Simulation summary

r2SCAN meta-GGA predicts that a (110) slab of Mg2Sr3O5 (Immm) has a surface energy σ of 0.80 J m⁻².

r2SCAN meta-GGA gives AlGa2AsTe3 (P1) a net spin moment of 0.00 μ_B/atom.

HSE06 hybrid DFT gives MoAs2O7 (P21/c) a calculated E_g^dir of 4.04 eV.

HSE06 hybrid DFT predicts that BiY3O6 (R-3) has a calculated E_g^dir of 3.86 eV, a calculated electronic band gap E_g with SOC included of 3.41 eV, a D_calc of 6.15 g/cc and a signed distance to the hull of all other phases (positive above) of 94 meV atom⁻¹.

Measurements on Ti3Au (Pm-3n) find a band gap of 0 eV (A15, a metal, no gap). r2SCAN meta-GGA gives β-Ti3Au (Pm-3n) a calculated band gap of 0.00 eV.

an optimally tuned hybrid (PBE-based, with a spin-orbit correction) predicts that In2Ba3O6 (I4/mmm) has an excess of the minimum direct energy gap over E_g as predicted by the optimally tuned hybrid of 0.71 eV.

r2SCAN meta-GGA predicts that a (111) slab of pyrochlore In2Pt2O7 (remark: may be polar) has a surface energy σ of 1.77 J m⁻².

r2SCAN meta-GGA predicts that Ag2CdGeSeS3 (Cm) has a net spin moment of 0.00 μ_B/atom.

HSE06 with spin-orbit coupling where it matters, at 300 K gives 8H-SiC (P63mc) a HSE06 hole DOS mass of 2.06 m₀.

r2SCAN meta-GGA predicts that a (110) slab of TiCa2O4 (P4122) has a H2 adsorption energy ΔE_ads in the molecular state from r2SCAN of -0.15 eV.

r2SCAN+rVV10 predicts that a (201) slab of η2-AlCu has a WF of 4.35 eV.

r2SCAN+rVV10 gives WThB4 (Cmmm) an incompressibility of 239 GPa.

r2SCAN+rVV10 gives InSb3Se6 (P21/m) a D_calc of 5.71 g/cc, a signed distance to the hull of all other phases (positive above) of 94 meV atom⁻¹ and an E_coh per atom of 3.00 eV/atom.

r2SCAN meta-GGA predicts that Ra2MgP2O8 (P21/c) has an enthalpy of formation of -3.01 eV/atom.

r2SCAN meta-GGA predicts that Sr2LiGe3 (Pnnm) has a V/N of 25.3 Å^3/atom.

r2SCAN meta-GGA predicts that In2Ru2O7 (Fd-3m) has an enthalpy of formation of -1.44 eV/atom.

r2SCAN meta-GGA predicts that Zr5MgN6 (C2/m) has a V/N of 11.8 Å^3/atom.

HSE06 hybrid DFT predicts that Zn2SrO3 (Immm) has a calculated band gap of 2.97 eV.

r2SCAN meta-GGA predicts that Gd2SbO2 (I4/mmm) has a V/N of 20.2 Å^3/atom.

a hydrogen-like model (on r2SCAN's band mass) gives interstitial Al in Mg3ZnO4 (Cm) (remark: a hydrogen-like estimate) a donor ionisation energy E_C − E_D calculated with DD-RSH-CAM of 0.11 eV.

r2SCAN meta-GGA predicts that Ga16Pd7Sc6 (Fm-3m) has an incompressibility of 114 GPa.

DD-RSH-CAM with spin-orbit coupling predicts that CdAg2SiTe4 (I-4) has a calculated band gap of 1.45 eV.

r2SCAN meta-GGA predicts that Mg3SeS2 (P-3m1) has an enthalpy of formation of -1.60 eV/atom.

r2SCAN meta-GGA predicts that Bi2Sn2O7 (Cc) has a net spin moment of 0.00 μ_B/atom.